Calculated properties

Calculations on AlZnCuAu in #216 with PET-OMat-S (machine-learned potential) yield a mean atomic volume of 14.7 Å3/atom. Calculations on ordered Sc0.5Al0.5N in #59 (-1.5% uniaxial strain along [100]) with r2SCAN yield an E_strain of 3.598 meV per atom and an applied uniaxial stress (σ > 0 for tension) of -7.659 GPa. With mBEEF, we obtain for V2CPb in P63/mmc a formation enthalpy of -0.23 eV/atom. Calculations on Sc2MgSiO6 in #148 with HSE06+BSE yield a binding energy of the lowest zero-momentum exciton of 1.003 eV, an excitation energy of the lowest-lying bright excitonic state of 5.588 eV and a n(589 nm) with excitonic effects of 2.026. Calculations on Zn4CuPdLa2 in #38 with r2SCAN yield a DOS near E_F (about ±0.2 eV) of 0.414 states/eV per atom. Calculations on GaCu2Mg in #123 with PBEsol yield a DOS near E_F (about ±0.2 eV) of 0.272 states/eV per atom and a Fermi velocity averaged over the Fermi surface of 10.67 10⁵ m/s. With PBEsol, we obtain for Ga3Al2Bi2Sb3 in C2 a highest phonon frequency at q = 0 for the cell used in the calculation of 299.1 cm-1 and a ΔE_mix vs. C2 Ga3Al2Sb5 and C2 Ga3Al2Bi5 of 5.642 meV per atom. With MACE-MPA-0 (machine-learned potential), we obtain for hexagonal Ga2S3 in P61 (+2% biaxial strain in the (0001) plane) an E_strain of 3.350 meV per atom and a ⟨σ_∥⟩ (tension positive) of 1.078 GPa. With PBEsol, we obtain for CuLi3Cl4 in #121 a static k value of 4.9. Calculations on delta′-Ti2N in I41/amd (+2% biaxial strain in the (001) plane) with GFN1-xTB (tight binding) yield an E_strain of 5.582 meV per atom and a ⟨σ_∥⟩ (tension positive) of 3.508 GPa. Calculations on GaCl2I in #12 (at 1.5 GPa) with optPBE-vdW (remark: without LO-TO splitting) yield a top zone-centre optical mode of 391 cm-1. With PBEsol, we obtain for Al3RuNb2 in #166 (remark: without LO-TO splitting) a top zone-centre optical mode of 525 cm-1. With LDA+SOC, we obtain for ScBaO3 in #221 a mean atomic volume of 13.9 Å3/atom. Calculations on CsKS2 in Imm2 with r2SCAN yield a mean atomic volume of 38.9 Å3/atom. Calculations on InCs3P2 in #72 with HSE06 yield a theoretical minimum direct band gap of 1.337 eV. Calculations on GaLaOTe2 in #29 with HSE06 yield a mean atomic volume of 25.4 Å3/atom.